| Crystal | Functional | Remark | Density [g/cm³] |
|---|---|---|---|
| amorphous Sb17Te83 | r2SCAN+rVV10 | a learned potential made the glass | 5.82 |
| glassy germanium-antimony-selenium (32 at.% Ge, 27 at.% Sb and 41 at.% Se) | r2SCAN+rVV10 | a learned potential made the glass | 5.17 |